Simulation summary

crystal, space group, case, method, remark, result, experimental value
tetragonal PbTiO3, P4mm, -, DFT (PBEsol), -, a-axis length 3.875 Å; c-axis length 4.190 Å; density 7.997 g/cm^3; avg. NN distance rNN 1.999 Å; mean bond length at the Ti site for 5-fold coordination 1.929 Å, "a = 3.902, c = 4.156 Å (tetragonal perovskite, single crystal, 298 K, neutron diffraction), density = 7.9 g/cm³ (single crystal)"
Sc4Ag2ZnAl, #166, "V_Ag⁰ center, 32-atom cell", r2SCAN meta-GGA, -, N(E) within ~0.4 eV of EF 0.801 states/eV per atom, -
Ba2Au2Sn (100), #71, 4.8 Å film, DFT (PBEsol), -, surface energy σ 0.6 J/m^2, -
Sc3Zr3MnAs2, #157, "Mn_As⁰ center, 27-atom cell, from the pure elements", PET-OMat-S (machine-learned potential), -, defect formation enthalpy ΔHf 3.3 eV, -
MgZr2In (100), #139, 6.5 Å film, DFT (PBEsol), -, calculated E_gap 0.0 eV, -
Ge2Sb4S3Te5, Cm, "Se substituting for S (site 1 of 3), 1 in 9", r2SCAN+rVV10, -, energy of substitution 0.1 eV, -
PdIn2, I4/mcm, "(100) surface, 13.1 Å film", WC, doubtful: it includes the strain energy of another functional's geometry, surface energy σ 1.0 J/m^2, -
PtB (platinum monoboride), #164, "(11-20)-oriented surface, 9.2 Å film", HSE06 hybrid DFT, doubtful: it includes the strain energy of another functional's geometry, surface energy σ 2.0 J/m^2, -
LaInOSe2 (100), #129, 4.1 Å film, DFT-LDA, -, ionisation energy 5.4 eV, -
HfZrSSe3, #10, "Hf_i⁰ center, 24-atom cell, from the pure elements", HSE06+D3(BJ), doubtful: it includes the strain energy of another functional's geometry, defect formation enthalpy ΔHf -1.5 eV, -
MgSnCoF6 (11-20), #149, 8.0 Å film, HSE06 hybrid DFT, -, surface energy σ 0.4 J/m^2, -
Sr6ZnBi2, #189, -, DFT (PBEsol), -, ΔEf -0.5 eV/atom, -
ScHf2NiCu2Al3 (010), #38, 22.3 Å film, SOGGA, -, vacuum work function 3.6 eV, -
Ca2Mg3Zn, R-3m, "neutral Mg vacancy, 24-atom cell", r2SCAN+D3(BJ), -, N(E) within ~0.4 eV of EF 0.612 states/eV per atom, -
MgHg2S3, Cmc21, "(100) surface, 18.4 Å film", HSE12, -, electron affinity χ 4.3 eV, -
YFeF6 (100), #12, 5.2 Å film, DFT (PBEsol), -, calculated E_gap 1.1 eV, -